Simulation summary

formula; space group; case; method; remark; atomic p spin population ρp (PAW sphere) [electrons]
theta-Al2O3; C2/m; Mg on Al's site next to Mg on Al's site, charge 0, spin 1, on the Al site with 6 O at a mean 1.93 Å and the Al site with 6 O at a mean 1.93 Å, about Ci symmetry, nucleus: O with 2 Al at 1.75 to 1.92 Å and 2 Mg at 2.01 to 2.06 Å, 2.83 Å from the atom with the most spin, mean of 2 alike; HSE06; -; 0.027
low quartz (silicon(IV) oxide); -; pair made of a sulfur substitutional on oxygen and a magnesium substitutional on silicon (S(O)–Mg(Si)), charge -1, spin 1/2, about C1 symmetry, nucleus: O with 2 Si at 1.61 to 1.62 Å, 3.17 Å from the atom with the most spin; HSE06; -; 0.011
HfZrO4 (hafnium zirconate); No. 7; pair made of an yttrium substitutional on hafnium and a scandium substitutional on hafnium (Y(Hf)–Sc(Hf)), polar orthorhombic phase, Hf and Zr in alternate (001) planes, charge -1, spin 1/2, about C1 symmetry, nucleus: O with 1 Hf at 2.08 Å, 1 Sc at 2.19 Å, 1 Zr at 2.22 Å and 1 O at 2.33 Å, 2.33 Å from the atom with the most spin; HSE06; this charge is never the stable one; 0.345
HfSiO4 (hafnium(IV) silicate); No. 141; nickel substitutional on hafnium (Ni(Hf)), charge 0, spin 1, about C1 symmetry, nucleus: O with 1 Si at 1.61 Å, 1 Ni at 2.05 Å and 1 Hf at 2.21 Å, 2.05 Å from the atom with the most spin; HSE06; -; 0.025
monoclinic hafnium(IV) oxide; -; pair made of a niobium substitutional on hafnium and a carbon substitutional on oxygen (Nb(Hf)–C(O)), charge +2, spin 1/2, on the O site with 3 Hf at a mean 2.08 Å, about C1 symmetry, nucleus: O with 1 Nb at 2.13 Å and 3 Hf at 2.13 to 2.33 Å, 2.76 Å from the atom with the most spin; HSE06; -; 0.011
β-Ga2O3; C2/m; Cd on Ga's site, charge 0, spin 1/2, on the Ga site with 6 O at a mean 2.00 Å, about C1 symmetry, nucleus: O with 2 Ga at 1.80 to 1.81 Å and 1 Cd at 2.11 Å, 3.19 Å from the atom with the most spin; HSE06; -; 0.042
monoclinic zirconium(IV) oxide; No. 14; chromium substitutional on zirconium (Cr(Zr)), charge +1, spin 1/2, about C1 symmetry, nucleus: O with 1 Cr at 2.03 Å and 3 Zr at 2.18 to 2.55 Å, 2.03 Å from the atom with the most spin; HSE06; -; -0.013
α-gallium mononitride; -; pair made of a zinc substitutional on gallium and an indium substitutional on gallium (Zn(Ga)–In(Ga)), charge 0, spin 1/2, about Cs symmetry, nucleus: N with 3 Ga at 1.94 to 1.95 Å and 1 Zn at 2.13 Å, with the most spin; HSE06; -; 0.314
cubic yttrium sesquioxide; No. 206; pair made of a germanium substitutional on yttrium and a fluorine substitutional on oxygen (Ge(Y)–F(O)), charge -1, spin 1/2, on the Y site with 6 O at a mean 2.28 Å, about C1 symmetry, nucleus: O with 1 Ge at 1.92 Å and 3 Y at 2.26 to 2.42 Å, 1.92 Å from the atom with the most spin; HSE06; -; 0.026
cubic diindium trioxide; -; mercury substitutional on indium (Hg(In)), charge 0, spin 1/2, on the In site with 6 O at a mean 2.19 Å, about C2 symmetry, nucleus: O with 3 In at 2.17 to 2.22 Å and 1 Hg at 2.25 Å, 2.81 Å from the atom with the most spin, mean of 2 alike; HSE06; -; 0.146
wurtzite AlN; P63mc; Li on Al's site next to a vacancy of N, charge 0, spin 1/2, about Cs symmetry, nucleus: N with 4 Al at 1.84 to 1.93 Å, 3.14 Å from the atom with the most spin, mean of 2 alike; HSE06; -; 0.017
tetragonal germanium(IV) oxide; -; rhodium substitutional on germanium (Rh(Ge)), charge 0, spin 1/2, about D2h symmetry, nucleus: O with 2 Ge at 1.88 Å and 1 Rh at 1.93 Å, 1.93 Å from the atom with the most spin, mean of 2 alike; HSE06; -; 0.070